DFT-LDA gives ScPtPdIn [F-43m, #216] (-3.6% biaxial strain parallel to (111)) a calculated band gap of 0.00 eV.

SCAN+rVV10 predicts that ordered Ga2Si0.5Ge1.5O7 [R-3m, #166] (constrained to the In4SiGe3O14 lattice) has a calculated band gap of 0.73 eV.

HSEsol predicts that InGa2 [I4/mmm, #139] has a calculated band gap of 0.00 eV.

In experiments on ZnO (phase not stated), the band gap is 3.37 eV (bulk literature value). r²SCAN predicts that ZnO [R3m, #160] has a calculated band gap of 1.18 eV.